First-principles data

* bare W(110) surface, HfCl4 adsorbed on a full inhibitor layer of 2,2,6,6-tetramethyl-3,5-heptanedione (enol) (bound by Hthd → C11H19O2* + ½ H2; 1.3 per nm²), slab cell with a surface area of 1.48 nm²: r²SCAN+rVV10 (remark: it binds more strongly between the inhibitors) shortest distance from the molecule's Hf to an inhibitor's H 3.25 Å, z(Hf, precursor) − z(top heavy atom, undisturbed layer) 1.5 Å, net molecular charge in the adsorbed state (Bader partitioning) -0.03 e
* bare Ru(0001), (cyclopentadienyl)trimethoxohafnium adsorbed on a full inhibitor layer of butanethiol (bound by BuSH → C4H9S* + ½ H2; 5.7 per nm²), less one molecule per cell,, 1.57 nm² cell: r²SCAN+rVV10 shortest distance from the molecule's Hf to an inhibitor's H 3.10 Å, z(Hf, precursor) − z(top heavy atom, undisturbed layer) 0.3 Å, net molecular charge in the adsorbed state (Bader partitioning) -0.02 e